| compound | symmetry | case | method | result | experimental value |
|---|---|---|---|---|---|
| Re5S2Se4Te4 | P3m1 | - | rev-vdW-DF2 | density 9.520 g/cm³; mean nearest-neighbour (NN) spacing 2.574 angstrom; lattice parameter a 3.259 angstrom; cell length c 34.54 angstrom; Re-site bond length averaged over the 6 nearest neighbours 2.607 angstrom | - |
| Fe6TlSn | P4/mmm | - | PBEsol | density 10.30 g/cm³; mean nearest-neighbour (NN) spacing 2.574 angstrom; lattice parameter a 4.155 angstrom; cell length c 6.144 angstrom; Tl-site bond length averaged over the 8 nearest neighbours 2.605 angstrom | - |
| Fe6CoNi | P-6m2 | - | r2SCAN | density 8.052 g/cm³; mean nearest-neighbour (NN) spacing 2.505 angstrom; lattice parameter a 2.505 angstrom; cell length c 17.18 angstrom; Fe-site bond length averaged over the 12 nearest neighbours 2.552 angstrom | - |
| NaBiZr2O6 | C2/m | - | HSE06 | density 5.054 g/cm³; mean nearest-neighbour (NN) spacing 2.052 angstrom; lattice parameter a 11.21 angstrom; b-axis length 5.741 angstrom; cell length c 5.663 angstrom; conventional unit cell angle β 113.1 degrees | - |
| KBiRu2O6 | P4/mmm | - | PBEsol | density 7.636 g/cm³; mean nearest-neighbour (NN) spacing 2.087 angstrom; lattice parameter a 3.970 angstrom; cell length c 7.536 angstrom; Bi-site bond length averaged over the 12 nearest neighbours 2.646 angstrom | - |
| Ag6Si | P4/mmm | - | PBEsol | density 9.366 g/cm³; mean nearest-neighbour (NN) spacing 2.640 angstrom; lattice parameter a 4.199 angstrom; cell length c 6.791 angstrom; avg. 1NN shell distance (Ag site) 2.812 angstrom | - |
| SnSSe | Cmc21 | - | HSE06+D3 | density 5.064 g/cm³; mean nearest-neighbour (NN) spacing 2.613 angstrom | - |
| C2H6Mg | P21/c | - | HSE06+D3 | density 1.208 g/cm³; mean nearest-neighbour (NN) spacing 1.216 angstrom; lattice parameter a 6.767 angstrom; b-axis length 7.455 angstrom; cell length c 6.527 angstrom; conventional unit cell angle β 114.8 degrees | - |
| PtSe2 | R-3m | - | r2SCAN+D3(BJ) | density 8.682 g/cm³; mean nearest-neighbour (NN) spacing 2.508 angstrom; lattice parameter a 3.693 angstrom; cell length c 17.15 angstrom; Pt-site bond length averaged over the 6 nearest neighbours 2.508 angstrom | PtSe2 (P-3m1): density = 9.53 g/cm³ |
| AuCuBi2O2S2 | P-4m2 | - | r2SCAN+D3(BJ) | density 9.628 g/cm³; mean nearest-neighbour (NN) spacing 2.440 angstrom; lattice parameter a 3.860 angstrom; cell length c 8.967 angstrom; Au-site bond length averaged over the 4 nearest neighbours 2.567 angstrom | - |
| TaIn2O4 | Imma | - | r2SCAN | density 7.092 g/cm³; mean nearest-neighbour (NN) spacing 2.114 angstrom; lattice parameter a 6.132 angstrom; b-axis length 7.634 angstrom; cell length c 9.496 angstrom; avg. 1NN shell distance (In site) 2.470 angstrom | - |
| Gd2Au2In | P4/mbm | - | PBEsol | density 11.75 g/cm³; mean nearest-neighbour (NN) spacing 2.922 angstrom; lattice parameter a 7.826 angstrom; cell length c 3.800 angstrom; avg. 1NN shell distance (Au site) 2.843 angstrom | - |
| KTaF6 | R-3m | - | HSE06 | density 3.874 g/cm³; mean nearest-neighbour (NN) spacing 2.065 angstrom; lattice parameter a 5.614 angstrom; cell length c 15.74 angstrom; K-site bond length averaged over the 12 nearest neighbours 3.187 angstrom | - |
| 1T-TaS2 | - | - | rev-vdW-DF2 | density 7.106 g/cm³; mean nearest-neighbour (NN) spacing 2.475 angstrom; lattice parameter a 3.350 angstrom; cell length c 5.894 angstrom; Ta-site bond length averaged over the 6 nearest neighbours 2.475 angstrom | density = 7.1 g/cm³ (1s, pycnometry), a = 3.36, c = 5.9 Å (1T, 298 K, powder X-ray diffraction) |
| CH4N2Se | P21/c | - | HSE06+D3 | density 1.957 g/cm³; mean nearest-neighbour (NN) spacing 1.160 angstrom; lattice parameter a 4.342 angstrom; b-axis length 7.305 angstrom; cell length c 13.32 angstrom; conventional unit cell angle β 98.64 degrees | - |
| Sc2Fe2CSn2 | C2/m | AFM, alternating (010) planes | r2SCAN | density 6.163 g/cm³; mean nearest-neighbour (NN) spacing 2.217 angstrom | - |